Calculated properties

We ran HSE06 hybrid DFT on Si-site C complexed with H in the vicinity of the interface between SiO2 and basal-plane 4H-SiC (d = 3.2 Å into 4H-SiC, interface 1: SiO2/Si-face 4H-SiC(0001)) (remark: one site in one model; the passivant doesn't stay bonded at the defect; not checked against measurements) and found that its binding energy (positive if bound) relative to interstitial H 7.0 Å into the 4H-SiC (Fermi level at the VBM of 4H-SiC) is 1.93 eV and its binding energy (positive if bound) relative to interstitial H 7.0 Å into the 4H-SiC (Fermi level at mid-gap of 4H-SiC) is 1.99 eV.